| compound | symmetry | method | remark | mixing enthalpy with respect to I-4m2 CaRhFeP2 and I-4m2 CaRhFeAs2 [meV/atom] |
|---|---|---|---|---|
| CaRhFeAsP | C2 | DFT-HSE06 | doubtful: it includes the strain energy of another functional's geometry | 0.179 |